First-principles data

DFT (r2SCAN) run on Fe11Co5 in P4/mmm, No. 123, neutral cobalt vacancy (V_Co) (site 2 of 3), simulation box of 32 atoms finished: mean outward shift of the defect site's first shell of neighbours = -0.073 Å, largest shift of a host atom = 0.073 Å